Simulation summary

- TaGeSi (space group P3₂12, trigonal), (0001) facet, 11.1 Å film: PBEsol electronic density of states near the Fermi level (within about 0.2 eV) 0.684 states/eV per atom
- ZrPtSe₃Te (space group Cm, monoclinic), free-standing 2D crystal, 1 layer: PBE+D3(BJ) (remark: doubtful: the k-mesh, or the interpolation on it, may be too coarse) electronic density of states near the Fermi level (within about 0.2 eV) 0.253 states/eV per atom
- HfTe2 (space group P-3m1), sheet, 4 layers: LDA electronic density of states near the Fermi level (within about 0.2 eV) 0.300 states/eV per atom
- TiNbMo₂ (space group Imm2, orthorhombic), (010) facet, 4.4 Å film: r²SCAN+rVV10 electronic density of states near the Fermi level (within about 0.2 eV) 1.222 states/eV per atom
- VCoSi, film with its surfaces parallel to the (110) planes, about 12 Å thick (on the ordered crystal's own axes), with Ti for the outermost Si: r2SCAN electronic density of states near the Fermi level (within about 0.2 eV) 0.350 states/eV per atom, spin polarization around the Fermi energy 3.15 %, highest spin moment of any atom 1.135 μB
- Ni₂InSb (space group Pmn2₁, orthorhombic), (100) facet, 3.8 Å film: PBE electronic density of states near the Fermi level (within about 0.2 eV) 0.889 states/eV per atom
- YGa2 (space group P6/mmm): PBEsol electronic density of states near the Fermi level (within about 0.2 eV) 0.429 states/eV per atom, average vF 6.264 10⁵ m/s
- BaSi₂ (space group P6/mmm, hexagonal), (112̄0) facet, 4.1 Å film: PBE electronic density of states near the Fermi level (within about 0.2 eV) 0.480 states/eV per atom
- TiFe (space group Pm3̄m, cubic): r2SCAN electronic density of states near the Fermi level (within about 0.2 eV) 0.188 states/eV per atom, average vF 5.999 10⁵ m/s
- RuRh (space group C2, monoclinic): LDA electronic density of states near the Fermi level (within about 0.2 eV) 0.933 states/eV per atom
- VPtNi (space group Pmmm, orthorhombic), (110) facet, 8.5 Å film: PBEsol electronic density of states near the Fermi level (within about 0.2 eV) 1.126 states/eV per atom
- Si₄C₃Ge (space group Cm, monoclinic): PBE electronic density of states near the Fermi level (within about 0.2 eV) 0.136 states/eV per atom
- LaCu₂In, film with its surfaces parallel to the (110) planes, about 7 Å thick, with Pd for the outermost In: PBEsol electronic density of states near the Fermi level (within about 0.2 eV) 0.468 states/eV per atom
- SiWO₄ (space group Cmmm, orthorhombic), (100) facet, 9.5 Å film: PBE electronic density of states near the Fermi level (within about 0.2 eV) 0.115 states/eV per atom
- CoPtSi4 (space group R-3m), (11-20) surface, 5.8 Å film: r²SCAN+rVV10 electronic density of states near the Fermi level (within about 0.2 eV) 0.414 states/eV per atom
- FeB-type YPt: revPBE electronic density of states near the Fermi level (within about 0.2 eV) 0.565 states/eV per atom